Interstitial W diffusion in Mo2C (Pbcn) (lattice constants a < c < b) was studied in optB86b-vdW on r2SCAN geometries (remark: not checked against measurements; a lower path may be missing), where its Em in the (001) plane equals 1.05 eV, its activation energy for migration in three dimensions equals 1.09 eV, its solution energy at the highest saddle point, relative to bulk W equals 6.86 eV and its direct interstitial hopping barrier (no intermediate substitutional configuration) equals 0.80 eV.
Within PBEsol, Pd migration by the vacancy mechanism in C54 TiSi2 (Fddd) (path: the lowest for long-range travel, on Ti's site, paired with a vacancy of Ti) (remark: not checked against measurements) is found to have a diffusion energy barrier of 4.35 eV.
Within PBEsol, V_Nb-mediated Pt_Nb diffusion in Nb (path: the lowest for long-range travel) (remark: an unconfirmed saddle) is found to have a diffusion energy barrier of 1.50 eV.
Vacancy-assisted Cu migration in MoC (P-6m2) (substituting for C, as a complex with a vacant C site) was studied in optB86b-vdW on r2SCAN geometries (remark: not checked against measurements; activation energies built on it missed their lab check), where its Em in the (001) plane equals 1.87 eV, its upper bound on the 3D migration barrier equals 4.60 eV and its maximum saddle-point energy of the dopant-moving jumps, with the lowest dopant–vacancy pair as zero equals 0.63 eV.